First-principles data

r²SCAN gives Pd7AuP2 in I4/mmm an absorption cross section per unit volume of a small sphere in water from 400 to 700 nm of 19 μm²/μm³ and an absorption cross section per unit volume of a small sphere in water from 700 to 1350 nm of 5.9 μm²/μm³.
r2SCAN+rVV10 gives K2LiCu2Cl6 in C2/m a spontaneous magnetization of 0.044 T and a P(E_F) of -100 %.
r²SCAN gives Th2N2S in P-3m1 a Th 6d orbital occupancy per atom of 1.9, a barycentre of the filled part of the Th 6d band referenced to the valence band edge E_v of -2.73 eV, a Th 5f orbital occupancy per atom of 0.6, a barycentre of the filled part of the Th 5f band referenced to the valence band edge E_v of -1.62 eV, a N 2p orbital occupancy per atom of 3.9 and a barycentre of the filled part of the N 2p band referenced to the valence band edge E_v of -1.84 eV.
r²SCAN gives PrNdZn2Sb2O2 in P4mm a shortest Nd–O distance of 2.37 Å, a shortest Pr–O distance of 2.39 Å and a shortest Zn–Sb distance of 2.71 Å.
r2SCAN+rVV10 gives NiBi2 in Pnma a free-carrier plasma frequency of 3.95 eV, a root-mean-square Fermi velocity of 5.58 ×10⁵ m/s, a figure of merit ρ_0λ of 18.5 ×10⁻¹⁶ Ω m², a minimum plasma energy ħω_p of 2.97 eV, an ω_p,max of 4.43 eV and a ρλ product along the best axis of 14.9 ×10⁻¹⁶ Ω m².
r2SCAN+rVV10 gives CH7N7O4 in P-1 a bulk modulus of 16.2 GPa.
r²SCAN predicts that TlHgVO5 in C2/c has a ΔE_f of -1.4 eV/atom.
r²SCAN gives Sc6SnAs2S3 in C2/m an unscreened intraband plasma energy of 3.80 eV, a smallest principal value of unscreened ħω_p of 3.65 eV, a first (lowest) plasmon energy of 17.79 eV, a solar-weighted absorptance of an optically thick sample of 57 %, a visible transmittance T_vis at a film thickness of 10 nm of 39 % and a hyperbolic window width of 0.00 eV.
r²SCAN gives SrZn4Sn3 in P4/mmm a mass density of 6.24 g/cc.
r2SCAN+rVV10 gives ordered In2.5Ga0.5Bi in Pbam a bulk resistivity times mean free path along the axis where the product is largest of 16.5 ×10⁻¹⁶ Ω m².
r²SCAN predicts that Ba2InZrO6 in P4/mmm has an average Bader volume of Ba of 22.9 Å3, an average Bader volume of In of 10.7 Å3, an average Bader volume of Zr of 9.9 Å3 and an average Bader volume of O of 14.0 Å3.
r²SCAN predicts that In11Sb3O24 in P1 has a G of 68.4 GPa, a tensile modulus of 181 GPa, a Poisson's ratio of 0.33, a mass density of 7.17 g/cc, a bulk modulus of 174 GPa and a universal anisotropy factor A_U of 0.51.
r²SCAN predicts that Ca3Ag8In in R3m has a bulk resistivity times mean free path along the axis where the product is largest of 23.3 ×10⁻¹⁶ Ω m².
r²SCAN gives orthorhombic cobalt diantimonide an absorption cross section per unit volume of a small sphere in water from 400 to 700 nm of 6.4 μm²/μm³ and an absorption cross section per unit volume of a small sphere in water from 700 to 1350 nm of 2.4 μm²/μm³.
r2SCAN shifted to the HSE06 gap gives RaSrAl4O8 in Imm2 a refractive index in the long-wavelength limit of 1.67, an optical dielectric constant of 2.79, a real part of the complex refractive index at 589 nm of 1.69, a Δn (long-wavelength limit) of 0.011, a birefringence at 589 nm of 0.012 and an Abbe number of 61.
r2SCAN + spin-orbit coupling gives 3R-Lu2CCl2 a magnitude of the valence-band spin splitting of 0.00 meV, a valence-band spin-splitting constant of 0.00 eV Å, a conduction-band spin splitting of 0.00 meV and a conduction-band spin-splitting constant α of 0.00 eV Å.